Calculated properties

crystal	space group	case	functional	remark	result
FeIr2Zn	P4/mmm	-	SOGGA	not the ground state	DOS within ~0.2 eV of E_F 0.867 states/eV per atom; mean Fermi velocity ⟨v_F⟩ 3.919 10⁵ m/s; spin polarization near E_F 17.89 %; G_H 116.6 GPa; polycrystalline Young's modulus (Hill) 303.5 GPa; C11 448.6 GPa
Sc6In2CN	P4/mmm	+2.25% shear strain between [110] and [001]	DFT (PBEsol)	-	DOS within ~0.2 eV of E_F 0.377 states/eV per atom; strain energy E_s 2.424 meV/atom; shearing stress (τ) 1.946 GPa
Cr2Pd3Pt5	Pm	no spin	HSE06 hybrid DFT	-	DOS within ~0.2 eV of E_F 0.675 states/eV per atom; E − E(FM start) 2094 meV per Cr atom
ordered In0.5Ga0.5Sb	P4/mmm	+3% uniaxial strain along [110], other dimensions held	r2SCAN meta-GGA	-	DOS within ~0.2 eV of E_F 0.576 states/eV per atom; mean Fermi velocity ⟨v_F⟩ 8.520 10⁵ m/s; strain energy E_s 7.873 meV/atom; σ_uniaxial (tensile > 0) 2.820 GPa
ordered Nb0.8Ta0.2C	I4/m	-	HSE06 hybrid DFT	-	DOS within ~0.2 eV of E_F 0.298 states/eV per atom
CoNi5In2	I4/mmm	-	r2SCAN meta-GGA	-	DOS within ~0.2 eV of E_F 0.765 states/eV per atom; spin polarization near E_F -66.22 %; G_H 45.20 GPa; polycrystalline Young's modulus (Hill) 123.4 GPa; C11 249.9 GPa; C12 55.65 GPa
Pb2WTiO6	C2/m	-	HISS	-	DOS within ~0.2 eV of E_F 0.316 states/eV per atom
W4Mo3	R-3m	-	r²SCAN+SOC	-	DOS within ~0.2 eV of E_F 0.448 states/eV per atom
MoPt7	P-6m2	-	DFT (PBEsol)	-	DOS within ~0.2 eV of E_F 1.277 states/eV per atom; G_H 79.55 GPa; polycrystalline Young's modulus (Hill) 218.8 GPa; C11 436.3 GPa; C12 222.6 GPa; C13 221.1 GPa
Mg2PdAl	P63/mmc	-	OFR2	-	DOS within ~0.2 eV of E_F 0.304 states/eV per atom
Sc2GeAt2	R-3m	-3% biaxial strain in the (0001) plane, other dimensions held	rev-vdW-DF2	-	DOS within ~0.2 eV of E_F 0.227 states/eV per atom; strain energy E_s 17.69 meV/atom; mean in-plane normal stress in the tension-positive convention -3.256 GPa
Nb2W3Sn	Cmmm	-	DFT (PBEsol)	-	DOS within ~0.2 eV of E_F 0.601 states/eV per atom
Fe2Ni7	P-31m	-	PBEsol+SOC	-	DOS within ~0.2 eV of E_F 0.998 states/eV per atom; highest spin magnetic moment among all atomic sites 2.577 μ_B; largest orbital moment magnitude on any atom 0.061 μ_B
hexagonal Sb2Te	P-3m1	-	OFR2	-	DOS within ~0.2 eV of E_F 0.068 states/eV per atom
O	I4/mmm	at 2 GPa	vdW-DF2	-	DOS within ~0.2 eV of E_F 0.462 states/eV per atom; mean Fermi velocity ⟨v_F⟩ 4.805 10⁵ m/s
InGa2B2Bi5	R3m	-	vdW-DF	-	DOS within ~0.2 eV of E_F 0.183 states/eV per atom